Computed values

When an antipolar Pbca Hf0.5Zr0.5O2 (100) slab in vacuum (6 cation layers) (alternating Hf/Zr planes, 2 F substituting for each of 1 O per 27 Å² per side, indexed to a 10.0 × 5.2 × 5.1 Å cell) is calculated with r²SCAN+rVV10 (remark: the same calculation in HSE06 missed its lab check; the k-mesh can miss a band edge), the bulk-referenced ionization potential (average of the two surfaces) is 9.02 eV.

When P(i) in ZB indium(III) phosphide (charge +2, spin 1/2, about C3v symmetry, nucleus: P with 3 P at 2.34 Å and 3 In at 2.91 Å, part of the defect and with the most spin) is calculated with DD-PBE0 on HSE06 geometries (remark: this charge is never the stable one; the isotropic part lacks core polarization), the isotropic ³¹P hyperfine coupling constant is 414 MHz and the ³¹P anisotropic hyperfine coupling constant b (A∥ = a + 2b) is 174 MHz.

We ran rev-vdW-DF2 on an ordered monolayer of the sulfonic acid C8H18O3S (R-SO3H → RSO3* + H*, R = octyl, H* on a surface anion) on bare monoclinic WO3(001) (1.84 molecules per nm², 1 per cell) (remark: protons moved, so the layer isn't quite the equation's product) and found that its number of gauche torsions along the tails, Ng is 0 per cell, its mean number of surface anchoring bonds is 1 per molecule and its O–W adsorption bond length (O of the molecule, W of the surface) is 2.24 angstrom.

We ran transition-state theory on rev-vdW-DF2//r²SCAN+rVV10 on the reaction SiH3Cl(g) → SiH2Cl* + H* (dissociative adsorption) at two bonded surface atoms (bare Si and bare Si) on Si(110) surface with its remaining dangling bonds terminated by H (periodic surface cell, 1.25 nm²) (remark: r2SCAN+rVV10 missed its lab check on barriers) and found that its common logarithm of the barrier-crossing frequency per free site, in s⁻¹, from the gas at 1 Torr and 400 °C is 2.0, its common logarithm of the barrier-crossing frequency per free site, in s⁻¹, from the gas at 1 Torr and 600 °C is 1.9, its common logarithm of the barrier-crossing frequency per free site, in s⁻¹, from the gas at 1 Torr and 800 °C is 1.9, its common logarithm of the barrier-crossing frequency per free site, in s⁻¹, from the gas at 1 Torr and 1000 °C is 1.9, its log10 k (s⁻¹) for barrier crossing from the adsorbed state, 400 °C is 10.3 and its log10 k (s⁻¹) for barrier crossing from the adsorbed state, 600 °C is 10.7.

We ran PBE0-D3(BJ)//ωB97X-D3(BJ) on the gas-phase dissociation Mo(allyl)(CO) → Mo(CO) + allyl (remark: not checked against measurements; a ground state's spin is unsure) and found that its bond strength (BDE, 0 K) is 2.87 eV.

When a regular Si-O bond near the interface of amorphous SiO2 on amorphous InGaZnO4 (model 2) (2.1 Å into the amorphous SiO2 from interface 1, total charge 0, reaction: Si-O + HCl → Si-Cl + H-O) is calculated with HISS + transition-state theory with a kT/h prefactor (remark: one path at one site in one model; may include a change elsewhere in the stack; not checked against measurements), the base-10 logarithm of the zero-point-corrected forward rate in s⁻¹ at 125 °C is -9.1, the base-10 logarithm of the zero-point-corrected forward rate in s⁻¹ at 400 °C is 0.1, the base-10 logarithm of the reverse rate constant (s⁻¹) including zero-point energy at 125 °C is 8.7 and the base-10 logarithm of the reverse rate constant (s⁻¹) including zero-point energy at 400 °C is 10.6.

When the Al(C2H5)2 + CuCl → Al(C2H5)2Cl + Cu reaction with all species adsorbed on Al-terminated θ-CuAl2(001) is calculated with harmonic transition-state theory on rev-vdW-DF2 (remark: this method missed its lab check on barriers; the surface itself rearranges), the log10 of the reverse reaction rate per site in s⁻¹ at unit coverages and 300 °C is 5.8.

We ran HSE06 hybrid DFT on Gd on Ge's site in diamond-cubic Ge (Fd-3m) (remark: a charge may not be stable; this method missed its lab check) and found that its highest stable charge state is 1 e.

We ran rev-vdW-DF2 on splitting of chemisorbed HCO into adsorbed CH and an oxygen adatom on Si-terminated TaSi2(10-12) (remark: this method missed its lab check) and found that its activation energy from the adsorbed reactant is 0.26 eV.

We ran rev-vdW-DF2 with HSE06 band edges on Ag(Hf) in ferroelectric orthorhombic hafnium dioxide (atoms exchanged with reservoirs of the pure elements) (remark: not checked against measurements) and found that its defect formation energy at mid-gap is 9.97 eV and its most stable charge state with the Fermi level at midgap is -3 e.

When splitting of chemisorbed CH3CHCH into adsorbed CH3CCH and a hydrogen adatom on Al-terminated Al3Ta(110) is calculated with optB88-vdW//rev-vdW-DF2 (remark: the same calculation in rev-vdW-DF2 missed its lab check), the activation energy from the adsorbed reactant is 1.15 eV.

We ran optB88-vdW//rev-vdW-DF2 on the CH3CNHCH/Ru(0001) adsorption system (remark: the same calculation in rev-vdW-DF2 missed its lab check) and found that its ΔE_form with CH4, NH3 and H2 gases as the energy reference is 2.57 eV.

When substitutional Be on the Zn site at the (111) intrinsic stacking fault in zinc telluride (F-43m) (defect charge of 0) is calculated with HSE06 on r²SCAN geometries (remark: not checked against measurements), the segregation energy at the site closest to the fault plane (negative = bound) is 0.016 eV and the ΔE_seg (most favorable site near the fault, negative = segregation favored) is 0.000 eV.

When the reaction [C4H10O3P]* + Ru(tmm)(CO)3 → [C4H10O3P]Ru(tmm)(CO)2* + CO (Ru(tmm)(CO)3 = tricarbonyl(trimethylenemethane)ruthenium) at a full inhibitor layer of butylphosphonic acid (bound by BuPO3H2 + OH* → PC4H10O3* + H2O; 3.4 per nm²), less one molecule per cell, on amorphous SiO2 surface bearing 4.1 OH groups per nm² (in-plane cell area 1.45 nm², pressure of the gas 10 Pa) is calculated with transition-state theory on HSE06-D3(BJ)//r²SCAN+rVV10 (remark: not checked against measurements; an unconfirmed saddle; one patch of a glass that a learned potential made; the slab has a lower form; with estimated vibrations), the log₁₀ of the net reaction rate per surface site (s⁻¹) at 150 °C, side reactions ignored is -14.3, the log₁₀ of the net reaction rate per surface site (s⁻¹) at 250 °C, side reactions ignored is -11.9 and the log₁₀ of the net reaction rate per surface site (s⁻¹) at 350 °C, side reactions ignored is -10.3.

We ran HSE06 on r²SCAN geometries on a Zn atom (with a share of the trapped electrons; neighbours O at 1.95 and 2.00 Å; nearest metal Zn at 2.42 Å; 1.94 Å from the defect) at an O vacancy holding one H (charge -1; as H on metal; the missing O was bonded to 4 Zn; nearest metals Zn at 1.8 Å, Zn at 1.9 Å, Zn at 2.2 Å, Zn at 2.8 Å and Zn at 3.4 Å) in indium zinc oxide (amorphous, 1 In per 5 Zn) (remark: such values missed their lab check; a learned potential made the glass; it may ionize in a larger cell; metals trap two of the electrons, and in HSE06 such forms are almost never as stable as charge +1) and found that its C_Q(⁶⁷Zn) is 40.4 MHz and its quadrupole asymmetry parameter η is 0.40.

When a shorted capacitor of polar (Pca21) ZrO2 (001) between Zr-ended ZrN(111) electrodes (8 cation planes thick, rock-salt ZrN strained to fit the film, abrupt single-domain model, polarization counted from cubic fluorite) is calculated with r²SCAN+rVV10 (remark: the same calculation in HSE06 missed its lab check; the electrode is strained by up to 6.2%; a band edge is near the Fermi level in r2SCAN+rVV10, so carriers may spill into the film), the EC − EF at the interface that the polarisation points away from is 0.68 eV, the Φn (P pointing toward the interface) is 0.29 eV, the Schottky barrier for holes ΦBp (P away from the contact) is 3.73 eV and the hole SBH at the interface on the head side of the polarization vector is 4.13 eV.

We ran r²SCAN with semicore states on an O atom (bonded to 2 In and 1 Ga at 1.82 to 2.16 Å) (the lower in coupling of 2 such) in amorphous InGaZnO4 generated with a cooling rate of 3 K/ps (defect-free, melt-quenched sample 2) (remark: such values missed their lab check; a learned potential made the glass) and found that its C_Q (e²qQ/h) of ¹⁷O is 4.29 MHz.

We ran ωB97M-V/SMD//B3LYP-D4 with no outer waters on aqueous [CoCl5(OH)]³⁻ (octahedral, singlet) (remark: a closed shell was kept, though an open one is lower) and found that its q_IAO(Co) is 1.22 e, its mean IAO ligand charge ⟨q(Cl)⟩ is -0.71 e, its IAO charge on the hydroxide ligand is -0.67 e and its highest IAO charge on any H atom is 0.347 e.

When Ru on Al's site in AlSb (F-43m) is calculated with DD-RSH-CAM (remark: spin-orbit coupling matters here, and is left out; less sure for a partly filled d or f shell; a charge may not be stable), the acceptor ionization energy (0/-1) is 0.99 eV, the (0/-1) level's depth below the conduction band minimum is 0.80 eV, the (-1/-2) level relative to the valence band maximum is 1.08 eV and the (-1/-2) level's depth below the conduction band minimum is 0.71 eV.

When the gas-phase reaction Ge(OMe)4 + NH3 → Ge(NH2)(OMe)3 + MeOH is calculated with PBE0-D3(BJ) (remark: not checked against measurements), the enthalpy change of the reaction at 298 K is 18.2 kJ/mol and the reaction entropy change at 298 K, 1 bar is 27 J/(mol K).

We ran RPBE on r²SCAN geometries on an extra Cu atom in amorphous Hf41Si11N48 (relaxed from the largest voids, mean over sites) (remark: not checked against measurements; a learned potential made the glass) and found that its E_sol (ref. bulk Cu) is 0.69 eV.

When cobalt disilicide (Fm-3m) (Co-rich by 0.2 at.%) is calculated with r²SCAN + dilute-defect thermodynamics (remark: this method missed its lab check on diffusion in compounds), the Q_eff (E_f + Em) for diffusion via Co vacancies at 300 °C is 4.05 eV, the Q_eff (E_f + Em) for diffusion via Si vacancies at 300 °C is 4.02 eV, the Q_eff (300 °C, Si antisite-vacancy pair, formation + migration) is 5.30 eV, the effective diffusion activation energy at 300 °C, divacancy mechanism, including formation and migration terms is 4.32 eV, the total effective activation energy Q for diffusion by Co_i at 300 °C, sum of interstitial formation and migration terms is 2.65 eV and the total effective activation energy Q for diffusion by Si_i at 300 °C, sum of interstitial formation and migration terms is 4.65 eV.

When a near-interfacial V_O defect (neighbor substitution: 2 Hf → 2 Al) in the all-amorphous HfO2/In3GaZn2O8 heterostructure (in the amorphous HfO2, 0.1 Å away from interface 1) is calculated with TASK (remark: one site in one model; one charge is only metastable; a nearby site is lower; a lower state of another sort isn't counted; includes a wider rearrangement of the stack; the same calculation in HSE06 missed its lab check), the ε(+2/0) − E_VBM, a-In3GaZn2O8 is -0.05 eV.

We ran r²SCAN+rVV10 on the band of the antisymmetric C-H stretch of CH3 bonded to O (mixed with the symmetric C-H stretch of CH3 bonded to C; 2 modes per cell) at the reacting site after the step N-H* + Hf(MeCp)2Me(OMe) → N-Hf(MeCp)2(OMe)* + CH4 on β-Si3N4(0001) surface terminated with 6.0 NH2 and 6.0 NH per nm² (supercell cross-section 1.5 nm²) (remark: not checked against measurements; the product may have lower forms) and found that its IIR per cell (E ⊥ surface) is 35 km/mol.

We ran harmonic transition-state theory on optB88-vdW//rev-vdW-DF2 on the reaction cyclo[CH2CH2CH2CH2CH2CH2]* → cyclo[CH2CH2CH2CH2CH2CH]* + H* on Si-terminated TiSi(210) (axes b < c < a) (remark: the same calculation in rev-vdW-DF2 missed its lab check on barriers) and found that its 200 °C forward rate constant, log10(k/s⁻¹) is 1.5, its 300 °C forward rate constant, log10(k/s⁻¹) is 3.5, its 400 °C forward rate constant, log10(k/s⁻¹) is 4.8, its log10 of the reverse reaction rate per site in s⁻¹ at unit coverages and 300 °C is 7.5 and its log10 of the reaction probability per gas-surface collision at 300 °C is -6.5.

When the polar Pca2₁ phase of HfO2 with 3.12 cat.% Sr and compensating vacancies on 1.56% of O sites (coherently strained (001) film, -3% biaxial, disorder represented by one Hf31SrO63 quasirandom cell, single ferroelectric domain, 1-axis long, 3-axis parallel to the fluorite-referenced polarization) is calculated with DFT-LDA (remark: not checked against measurements; functionals disagree widely), the effective piezoelectric coefficient d33,f of a clamped film along the film normal is -1.80 pm/V.

When the reaction Pt(CH3)3(Cp)* + H* → Pt(CH3)3* + CpH* on Si-terminated PtSi(011) (axes b < a < c) is calculated with rev-vdW-DF2 (remark: this method missed its lab check; the path may rise further; a much lower path may exist; only an estimate, as no saddle converged), the ΔE‡ from the separately adsorbed reactants is 1.17 eV.

We ran PBE0-D3(BJ)/SMD//B3LYP-D4 on Si–Ge bond oxidation in SiH(SiH3)2-GeH3 (SiGe cluster model) by aqueous H2O2 (stepwise oxidation mechanism, 3 additional explicit waters, etchant concentration 1 mol/L) (remark: this method missed its lab check; the change with temperature is unreliable; ωB97M-V's barriers for Ge and SiGe are far above those from measured etch rates) and found that its log10(k_Eyring/s⁻¹) per bond at 80 °C with 1 mol/L etchant is -7.0.

When the reaction O-GaMe2* + H2O → O-GaMe(OH)* + CH4 (co-reactant's ligand exchange; following O-H* + GaMe3 → O-GaMe2* + CH4; the grafted Ga is bonded to one O and one OH of the surface) on hydroxylated rutile SnO2(110), with 4.7 terminal OH and 4.7 bridging OH per nm² (1.29 nm² cell) is calculated with HSE06-D3(BJ)//r²SCAN+rVV10 (remark: r2SCAN+rVV10 missed its lab check on barriers; sensitive to the slab's thickness), the transition-state energy relative to the adsorbed state is 1.37 eV, the relative energy of the transition state (zero = separated reactants) is 0.59 eV and the barrier for the back reaction out of an intermediate is 2.12 eV.

When Ti-site Rh in amorphous Ru50Ti50 (site average) is calculated with RPBE on r²SCAN geometries (remark: the same calculation in r2SCAN missed its lab check; a learned potential made the glass; only 1 site gave a value; sites were chosen for an easy hop of the host's atom), the Ea(vacancy hop) − Ea(Ti self-hop), from barrier difference minus vacancy binding is 0.02 eV.

When the isolated neutral Mn–Br diatomic system (zero of energy at infinitely separated atoms, lowest electronic state obtained) is calculated with scalar-relativistic MP2 (remark: not checked against measurements), the pair potential V(r) at r = 2 Å is -2.049 eV.

We ran B3LYP-D4/C-PCM on the 1st TS of Ga-As scission in GaAs wet etching (etchant H3PO4, water solvent, cluster model Ga(OH)2(H2O)-AsH2) (6 further explicit waters, etchant at 1 mol/L, a path on which the metal first binds the new group; at this point: Ga-O forms) and found that its distance between the central Ga and the leaving As is 2.410 angstrom, its absolute value of the imaginary frequency is 54 cm-1, its r(Ga–O, forming) is 2.643 angstrom and its ∠(incoming group···central atom–leaving group) is 82 degrees.